One impact of a neutral 5 eV Cl atom on restructured form of amorphous SiO$_2$ with F (incident along the normal, on a line that passes 0.56 Å from F 1.4 Å below the top and 0.92 Å from Si 2.3 Å below the top, slab at 0 K) was studied in r2SCAN molecular dynamics (remark: the total energy wasn't well conserved; one trajectory, not a mean; a learned potential made the glass), where its final KE of the retained atoms (t = 412 fs) equals 1.30 eV, its increase in potential energy at the end of the 412 fs run equals 0.97 eV and its energy transferred to the surrounding solid, modelled by damping, over the full 412 fs trajectory equals 1.75 eV.